Computed values

r²SCAN predicts that P substituting for Si at the (131) twin boundary in C54 TiSi2 (substituting on the most open Si site, one solute atom per 0.73 nm², with a the shortest axis and c the longest) (remark: not checked against measurements) has a solute segregation energy, referenced to a substitutional site in bulk TiSi2 (negative values favour segregation) of 0.16 eV.

r²SCAN+rVV10 gives an unsupported 6-cation-layer (010) slab cleaved from ferroelectric o-HfO2 (Pca21) (polarization along c, H2O adsorbed on both sides, 1 per side per 26 Å² surface cell) (remark: the same calculation in HSE06 missed its lab check; sensitive to the arrangement of H; the k-mesh can miss a band edge) a bulk-referenced ionization potential (average of the two surfaces) of 6.97 eV.

r²SCAN + T-matrix and Boltzmann transport predicts that Au(Si) in 4H-silicon carbide (4H phase, 1×10²⁰ defects/cm³ on Si h sites, -1 charge state, spin moment 2 μB each, excluding scattering by free carriers, isotropic average) (remark: this method missed its lab check on dopants that give free carriers; leaves out scattering by the defect's spin or reorientation; the force constants are rough; sensitive to a small gap between the defect's levels) has a phonon thermal conductivity at 300 K with the defect's mass mismatch but unchanged force constants of 137 W m-1 K-1.

ωB97M-V/C-PCM//B3LYP-D4 predicts that the aqueous cleavage of the Si-C bond of Si(CH3)2(OH)-CH3 (a cluster model of a low-k organosilicate) by HF (3 further explicit waters, etchant at 1 mol/L, dissociative path) (remark: this method missed its lab check; the change with temperature is unreliable) has a log10 of the Eyring rate constant per bond (s⁻¹) at 80 °C and 1 M etchant of -13.1.

ωB97M(2)//PBE0-D3(BJ) predicts that the gas-phase reaction ZnMe(OAc) → ZnMe + OAc (remark: not checked against measurements) has a bond dissociation enthalpy at 298 K of 448.8 kJ/mol.

rev-vdW-DF2 predicts that RhCl(CO)/RhAl(110) with mixed Al/Rh termination has a d(Rh_ads–Al_surf), shortest of 2.39 angstrom, a nearest-neighbour distance from adsorbate Rh to surface Rh of 2.74 angstrom, a d(C_ads–Rh_surf), shortest of 2.11 angstrom, a d(Cl_ads–Rh_surf), shortest of 2.60 angstrom, a r(Rh–C) within the adsorbate of 1.93 angstrom and a r(C–O) within the adsorbate of 1.18 angstrom.

transition-state theory on rev-vdW-DF2//r²SCAN+rVV10 predicts that the reaction MoOCl4 → MoOCl3* + Cl* at a full inhibitor layer of trimethoxy(propyl)silane (bound by Si(nPr)(OMe)3 → SiC5H13O2* + CH2O* + ½ H2; 2.0 per nm²) on W(110) (clean surface) (1.48 nm² surface unit cell, gas-phase pressure of 10 Pa) (remark: not checked against measurements; each molecule is taken to wait as the bound ion; the adsorbed precursor is ionized, so this holds only at about one per cell; the inhibitors move aside, over an unknown barrier; with estimated vibrations) has a kB T² d ln k/dT for the reaction from the adsorbed state at 400 °C of 0.54 eV, a log10 of the forward rate constant from the adsorbed state (s⁻¹) at 400 °C of 7.8 and a log10(r_fwd / s⁻¹) per site at 400 °C, reverse reaction neglected of 4.1.

r²SCAN predicts that an O atom (bonded to 4 In at 2.10 to 2.16 Å) in amorphous indium gallium oxide with an atomic In:Ga ratio of 1:1 (pristine, quenched model 1) (remark: such values missed their lab check; a learned potential made the glass; the sign means little, as η is near 1) has a ¹⁷O quadrupole coupling constant (C_Q) of 1.39 MHz and a ηQ of 0.96.